First-principles data

When a bilayer of GaSe-type GaInS2 (S-In-Ga-S from the bottom) on GaSe-type GaInS2 (S-Ga-In-S from the bottom) in AbbA BccB stacking (atomic planes listed from the bottom, A/B/C for anions and a/b/c for cations) is calculated with HSE06 on r2SCAN+rVV10 geometries (remark: not checked against measurements), the interlayer electrostatic potential difference (top minus bottom, averaged over each layer's atoms) is 3.5 mV.
When an α-In2Se3-type Ga2Te3 bilayer with AbBcA BaCcB stacking and the fourfold-coordinated cations of both layers away from the interface (atomic planes listed from the bottom, A/B/C for anions and a/b/c for cations) is calculated with rev-vdW-DF2 with spin-orbit coupling (remark: not checked against measurements; rough, as the gap is nearly or fully closed; a layer's own planes slip at some shifts, so it may keep its form only by symmetry), the interlayer electrostatic potential difference (top minus bottom, averaged over each layer's atoms) is 6.1 mV.